[r²SCAN+U] MgCr3O(PO4)3 (P2_1/m): net spin moment = 0.15 Bohr magnetons per atom
[r2SCAN] tantalum iron boride Ta2FeB2 (P4/mbm): net spin moment = 0.00 Bohr magnetons per atom